First-principles data

An H atom (neighbours Ga at 1.56 Å (which has 3 O); nearest O at 2.28 and 2.43 Å) at interstitial H (charge -1; as H on metal; nearest metals Ga at 1.6 Å, In at 2.5 Å, In at 2.5 Å, Zn at 2.6 Å and Ga at 2.6 Å) in low-density non-crystalline InGaZnO$_{4}$ (mass density 5.53 g/cm³) was studied in LAK on r²SCAN geometries (remark: such values missed their lab check, which had only other elements; a learned potential made the glass; usually not the lowest form at this charge), where its ²H quadrupolar coupling constant (C_Q) equals 0.078 MHz and its electric field gradient asymmetry parameter equals 0.06.
Within r²SCAN+rVV10, the reaction O-H* + HfI4 → O-HfI3* + HI at a full inhibitor layer of butylphosphonic acid (bound by BuPO3H2 + OH* → PC4H10O3* + H2O; 3.4 per nm²), less one molecule per cell, on amorphous SiO$_{2}$ with 4.1 OH/nm² (simulation cell cross-section 1.45 nm²) (remark: not checked against measurements; an unconfirmed saddle; one patch of a glass that a learned potential made; the slab has a lower form) is found to have a TS energy relative to separated reactants of -0.67 eV, an activation barrier from the adsorbed state of 1.50 eV and an inhibitor-induced shift in transition-state energy (inhibited minus uninhibited surface, each at its best site) of 0.14 eV.
Tricarbonyl(trimethylenemethane)ruthenium adsorbed on a full inhibitor layer of pyridine (bound by pyridine → C5H4N* + ½ H2; 4.5 per nm²) on clean TiN(100) (simulation cell cross-section 1.78 nm²) was studied in optB88-vdW//r²SCAN+rVV10 (remark: not checked against measurements; its electronic state is in doubt), where its energy change on adsorption of the intact molecule (negative if bound) equals -0.54 eV.
the reaction Ru(C6H6)(chd)* + O* → Ru(C6H6)* + cyclo[CH(O)CH2CH2CHCHCH]* on Ru(10-15) (chd: 1,3-cyclohexadiene) was studied in harmonic transition-state theory on r²SCAN+rVV10//rev-vdW-DF2 (remark: the same calculation in rev-vdW-DF2 missed its lab check on barriers; only an estimate, as no saddle converged), where its log₁₀(k$_{1}$/s⁻¹), forward step, per site with θ = 1 for each adsorbed reactant, T = 200 °C equals -9.8, its log₁₀(k$_{1}$/s⁻¹), forward step, per site with θ = 1 for each adsorbed reactant, T = 300 °C equals -5.6, its log₁₀(k$_{1}$/s⁻¹), forward step, per site with θ = 1 for each adsorbed reactant, T = 400 °C equals -2.7 and its base-10 logarithm of the per-site reverse rate constant in s⁻¹ at 300 °C and unit coverages equals -11.1.
An O vacancy adjacent to substitutional La on the Hf site in monoclinic hafnium(IV) oxide (space group P2$_{1}$/c, monoclinic) (charge -2, spin 1/2, on the O site with 3 Hf at a mean 2.08 Å, about C1 symmetry, nucleus: La with 7 O at 2.25 to 3.15 Å, part of the defect, 3.49 Å from the atom with the most spin) was studied in HSE06 (remark: hardly checked against measurements for such a metal; the isotropic part lacks core polarization), where its isotropic part of the ¹³⁹La hyperfine tensor equals -29.2 MHz and its axial component T of the ¹³⁹La A-tensor (A∥ = a$_{iso}$ + 2T) equals 5.95 MHz.
the gas-phase dissociative ionization e⁻ + EtSH → CH3CHSH + H⁺ + 2 e⁻ (parent molecule: ethanethiol) was studied in PBE0-D3(BJ)//ωB97X-D3(BJ) (remark: not checked against measurements), where its minimum energy thermochemically required for the reaction at 0 K equals 17.42 eV.
Within LAK, H interstitial in a metal–insulator–metal stack of amorphous Al$_{2}$O$_{3}$ with Mo(110) electrodes (interface 2, 9.0 Å from the electrode's outermost plane, within the amorphous Al$_{2}$O$_{3}$, 8.9×10¹³ per cm²) (remark: one site in one model; unstable Bader basins) is found to have a change in the electrode's Bader electron count caused by the defect of 0.38 and a Bader charge on H of 0.63 e.
Within rev-vdW-DF2//r²SCAN+rVV10, atomic Cl adsorbed on GaAs(100)-(2×2), ending in As-S pairs (θ = 0.78 nm⁻²) (remark: not checked against measurements) is found to have a ΔE$_{ads}$ (negative means binding) of -2.21 eV and an adsorption energy relative to ½ Cl$_{2}$ of -0.80 eV.
An interstitial C atom in monoclinic zirconium(IV) oxide (charge -1, spin 1/2, about C1 symmetry, nucleus: Zr with 7 O at 2.05 to 2.34 Å and 1 C at 2.47 Å, 2.47 Å from the atom with the most spin) was studied in DD-PBE0 on HSE06 geometries (remark: this charge is never the stable one; the isotropic part lacks core polarization), where its axial hyperfine parameter b of ⁹¹Zr (defined by A∥ = a + 2b) equals -4.71 MHz.
A surface W atom (bonded to 10 W, and to I of the adsorbate; level with the adsorbate-free surface's top heavy atom; one of 4 alike) beside intact adsorbed HfI4 on adsorbate-free W (110) facet (θ = 0.88 nm⁻²) was studied in r²SCAN ΔSCF on r²SCAN+rVV10 geometries (remark: its lab check passed, but had no case like this; partly dissociated, with a bond stretched by over 18%), where its W 4f7/2 XPS peak position on a Fermi-referenced binding-energy scale calibrated with one measured line equals 31.17 eV, its XPS chemical shift of W 4f7/2 from the substrate component equals -0.22 eV, its initial-state term of ΔE$_{B}$(W 4f7/2) relative to the substrate line equals -0.06 eV and its W 4f7/2 XPS shift due to final-state effects, measured from the substrate's own peak equals -0.16 eV.
gaseous YCl3 (name: yttrium trichloride) was studied in CCSD(T)//ωB97X-D3(BJ) (remark: not checked against measurements), where its vertical IE equals 11.66 eV, its ionization energy (adiabatic) equals 10.72 eV, its electron affinity at the fixed neutral geometry equals 1.40 eV, its adiabatic electron affinity equals 1.55 eV and its anion vertical electron detachment energy (VEDE) equals 1.71 eV.
Within ωB97M-V//PBE0-D3(BJ), the gas-phase reaction SbH2(NiPr2) → SbH3 + iPrN=CMe2 (remark: not checked against measurements) is found to have an enthalpy change of the reaction at 298 K of 41.8 kJ mol⁻¹, a Gibbs energy change on reaction at 298 K and 1 bar of -10 kJ mol⁻¹, a Gibbs energy change on reaction at 500 K and 1 bar of -44 kJ mol⁻¹ and a Gibbs energy change on reaction at 700 K and 1 bar of -79 kJ mol⁻¹.